Simulation summary

## tetragonal TiTaN2 [#141], vacancy-mediated zinc diffusion on the nitrogen sublattice, an ordered alloy
r2SCAN meta-GGA results
remark: this method missed its lab check
activation energy of diffusion at a fixed vacancy concentration: 2.34 eV

## hexagonal niobium(III) nitride [#187], vacancy-mediated titanium diffusion, on Nb's site, paired with a vacancy of Nb
optB86b-vdW on r2SCAN geometries results
remark: the same calculation in r2SCAN missed its lab check
activation energy of diffusion at a fixed vacancy concentration: 2.81 eV

## hexagonal molybdenum monophosphide [#187], vacancy-mediated silver diffusion, on Mo's site, paired with a vacancy of Mo
RPBE on r2SCAN geometries results
remark: the same calculation in r2SCAN missed its lab check; a structure wasn't relaxed in its final electronic state
activation energy of diffusion at a fixed vacancy concentration: 3.49 eV